PBEsol on HSE06 geometries gives Ca on Ga's site next to interstitial F in wurtzite GaN (space group P63mc) (charge -1, spin 1/2, about C1 symmetry, nucleus: Ga with 4 N at 1.89 to 1.94 Å, 1.89 Å from the atom with the most spin) a CQ(⁶⁹Ga) of 17.1 MHz and a ∫(ρ↑ − ρ↓) dV over the atom's Voronoi cell of 0.003 electrons.
HSE gives the Ge_Ga–Ti_Ga pair in β-Ga2O3 (charge +1, spin 1/2, on the Ga site with 4 O at a mean 1.84 Å and the Ga site with 6 O at a mean 2.00 Å, about C1 symmetry, nucleus: Ga with 4 O at 1.83 to 1.87 Å, 3.45 Å from the atom with the most spin) a CQ(⁶⁹Ga) of 15.9 MHz, a quadrupole asymmetry parameter of 0.66, a ∫(ρ↑ − ρ↓) dV over the atom's Voronoi cell of 0.001 electrons, a PAW-sphere s spin population of the atom of 0.001 electrons and a spin-up minus spin-down p occupation in the atom's PAW sphere of 0.001 electrons.